DFT results

1. rhombohedral Ti$_{2}$CoAl (#160): EAM (force field) (remark: doubtful: it relaxed to a cell whose proportions differ from the given one's by over 8%) bulk modulus 99 GPa
2. (001)-oriented monoclinic Ti$_{3}$Nb$_{2}$C$_{4}$ surface (#12), 13.1 Å thick film: PBEsol work function 3.49 eV
3. trigonal Hf$_{2}$Zr$_{2}$Se$_{5}$Te$_{3}$ (#156), neutral hafnium-on-zirconium antisite (site 1 of 2), 36-atom host supercell, chemical potentials taken from the elemental phases: rMS-RPBEl (remark: doubtful: it includes the strain energy of another functional's geometry) formation energy 0.18 eV
4. Cu3AsSe4 (I-42m), Co substituting for As, 1 in 4: PBEsol density of states within about 0.4 eV of the Fermi level 0.471 states/eV per atom, spin polarisation near the Fermi level 0.16 %, net spin moment of the cell 0.747 μB, largest spin moment on one atom 0.737 μB
5. triclinic Cd$_{4}$Hg$_{3}$Se$_{2}$Te$_{5}$ (#1), neutral tellurium vacancy defect (site 5 of 5), 28 atoms per supercell: r2SCAN mean outward shift of the defect site's first shell of neighbours -0.156 Å, largest shift of a host atom 2.032 Å
6. AuInSb (F-43m), (110) surface, 11.8 Å film: r2SCAN density of states within about 0.2 eV of the Fermi level 0.489 states/eV per atom
7. Li2ZnGeS4 (Pc), Sb-on-Ge substitution (Sb_Ge), substituted fraction x = 1/4: r2SCAN lattice constant a 6.303 Å, lattice constant b 6.623 Å, lattice constant c 10.03 Å, mean distance from the doped site to its 4 nearest neighbours 2.489 Å, change in volume per atom 2.442 %
8. Ca$_{5}$Ag$_{4}$Zn, (101) film, film thickness ~7 Å, {510}-oriented with respect to the parent cubic axes: PBEsol lattice constant a 3.655 Å, lattice constant b 18.34 Å, mean distance to the nearest neighbour 2.924 Å, height between the outermost atoms 5.997 Å
9. cubic BaSi$_{2}$, bismuth atom occupying a silicon lattice site, 1 out of 32: r²SCAN+rVV10 (remark: doubtful: the moment doesn't fit the electron count, so bands are partly filled on this k-mesh) net spin moment of the cell 0.750 μB, largest spin moment on one atom 0.049 μB
10. HfZrTi$_{2}$S$_{8}$, sheet: r2SCAN electron affinity 5.68 eV
11. orthorhombic Pt$_{3}$Ni$_{2}$CuAl$_{6}$ (#65), neutral aluminum-on-nickel antisite, 24-atom host supercell, chemical potentials taken from the elemental phases: SevenNet-0 (machine-learned potential) formation energy 1.29 eV
12. trigonal Ta$_{4}$NbMoC$_{3}$ (#156), neutral tantalum vacancy defect (site 1 of 4), 36 atoms per supercell: r2SCAN density of states within about 0.4 eV of the Fermi level 0.359 states/eV per atom
13. monoclinic La$_{5}$Y$_{3}$Bi$_{4}$As$_{2}$Te$_{2}$ (#8): r2SCAN density 7.042 g/cm³, mean distance to the nearest neighbour 3.119 Å, lattice constant a 15.62 Å, lattice constant b 9.001 Å, lattice constant c 9.032 Å, β of the conventional cell 125.1 °
14. Ca2Y4Ag3 (Amm2): PBEsol volume 26.8 Å³ per atom
15. Ca2RhGeSn (C2/m), neutral vacancy on the Rh sublattice (V_Rh), calculated in a cell of 30 atoms: r2SCAN mean outward shift of the defect site's first shell of neighbours 0.028 Å, largest shift of a host atom 0.227 Å
16. D019 MoCo$_{3}$, aluminum atom occupying a molybdenum lattice site, with 16.7% aluminum: r²SCAN+rVV10 density of states within about 0.4 eV of the Fermi level 0.755 states/eV per atom, spin polarisation near the Fermi level -20.81 %, net spin moment of the cell 8.974 μB, largest spin moment on one atom 0.771 μB